Calculations on Zr substituting for Bi (3-fold site) in Bi2TeO5 [Aem2] (1 in 8) with r2SCAN+D3(BJ) yield a substitutional energy of -4.92 eV. Calculations on niobium incorporated on the tantalum sublattice (Nb(Ta)) (4-fold site) in triclinic Ta2W2S7Te [P1] (1 of 4 replaced) with r2SCAN+D3(BJ) yield a substitutional energy of -0.12 eV. With HSE06+D3(BJ), we obtain for yttrium incorporated on the platinum sublattice (Y(Pt)) in 1T-platinum diselenide [P-3m1] (1 of 9 replaced) (remark: doubtful: it includes the strain energy of another functional's geometry) a substitutional energy of -1.90 eV. With DFT-PBEsol, we obtain for titanium incorporated on the vanadium sublattice (Ti(V)) in cubic V4AlSe8 [F-43m] (1 of 8 replaced) a substitutional energy of -0.93 eV. With r2SCAN+SOC, we obtain for palladium incorporated on the aluminum sublattice (Pd(Al)) (next to 5 Al and 6 Cu) in η2-AlCu [C2/m] (1 of 15 replaced) (remark: doubtful: it includes the strain energy of another functional's geometry) a substitutional energy of -0.41 eV. With HSE06+D3(BJ), we obtain for silicon incorporated on the selenium sublattice (Si(Se)) in tetradymite-type Bi2Se2Te (1 of 14 replaced) a substitutional energy of 2.57 eV. Calculations on calcium incorporated on the tantalum sublattice (Ca(Ta)) (site 1 of 2) in orthorhombic TaIr [Pmma] (1 of 12 replaced) with DFT-PBEsol yield a substitutional energy of 2.15 eV. With DFT-HSE06, we obtain for tungsten incorporated on the molybdenum sublattice (W(Mo)) in monoclinic Hg2Mo2O7 [P2/c] (1 of 8 replaced) (remark: doubtful: it includes the strain energy of another functional's geometry) a substitutional energy of -0.64 eV.